Computed values

We ran DFT-r2SCAN on the Ni3Sn-type Ti₃In(0001) surface (thickness t = 4.7 Å) (remark: doubtful: it includes the strain energy of another functional's geometry) and found that its surface energy is 1.8 J/m2.